compound, symmetry, system, functional, remark, result
trigonal Al5Pt, P-3m1, -, HSE06 hybrid DFT, -, density of states N(E) averaged over approximately E_F ± 0.2 eV 0.295 states/eV per atom
FeCu2Ga, P4/mmm, -, GGA-PBEsol, -, density of states N(E) averaged over approximately E_F ± 0.2 eV 0.425 states/eV per atom; ⟨v_F⟩ 3.628 10⁵ m/s; DOS spin polarization near E_F -17.51 %; highest spin magnetic moment among all atomic sites 1.696 Bohr magnetons; orbital magnetic moment μ_L of the most magnetic species 0.036 Bohr magnetons; Hill-averaged shear modulus G_H 75.26 GPa
U2OsC2, I4/mmm, -, DFT-LDA, -, density of states N(E) averaged over approximately E_F ± 0.2 eV 1.546 states/eV per atom; highest spin magnetic moment among all atomic sites 0.000 Bohr magnetons
cubic PbCoRhTi, F-43m, -, GGA-PBEsol, not the ground state, density of states N(E) averaged over approximately E_F ± 0.2 eV 0.798 states/eV per atom; ⟨v_F⟩ 1.717 10⁵ m/s; DOS spin polarization near E_F -21.99 %; Hill-averaged shear modulus G_H 21.71 GPa; Young's modulus E in the Hill approximation 62.50 GPa; second-order elastic constant C11 173.5 GPa
L12 titanium trialuminide, -, -, DFT-LDA, -, density of states N(E) averaged over approximately E_F ± 0.2 eV 0.595 states/eV per atom; ⟨v_F⟩ 5.188 10⁵ m/s
BaAl2SnO6, P4/mmm, at 8 GPa, GGA-PBEsol, -, density of states N(E) averaged over approximately E_F ± 0.2 eV 0.171 states/eV per atom
BaIr2Ga5, Immm, -, GGA-PBEsol, -, density of states N(E) averaged over approximately E_F ± 0.2 eV 0.446 states/eV per atom; Hill-averaged shear modulus G_H 35.95 GPa; Young's modulus E in the Hill approximation 88.27 GPa; Poisson's ratio (Hill) 0.228; aggregate compressional wave velocity V_P 3.313 km s⁻¹; isotropic aggregate V_S 1.967 km s⁻¹
monoclinic NiCu5Co4, P2/m, -, DFT-LDA, -, density of states N(E) averaged over approximately E_F ± 0.2 eV 1.211 states/eV per atom; DOS spin polarization near E_F -66.55 %; highest spin magnetic moment among all atomic sites 1.633 Bohr magnetons